DFT results

r2SCAN+rVV10 predicts that Sn2Ge2SSe3 in Pm (+2.25% shear deformation between [001] and [100]) has an average electron effective mass of 0.32 m0.
PBEsol gives Mg2GeSiO6 in Cc (+1.5% shear deformation between [100] and [010]) an average electron effective mass of 0.43 m0.